Task: estimate the vdW-DF-cx result for neutral O_i in La3Pt2Zn4 (C2/m) (supercell of 27 atoms).
Answer: density of states within about 0.4 eV of the Fermi level 0.648 states/eV per atom

Task: estimate the DFT (LDA) result for Zn_Co in Co4Ge4Zr3 (C2/m) (1/12 substitution).
Answer: density of states within about 0.4 eV of the Fermi level 0.692 states/eV per atom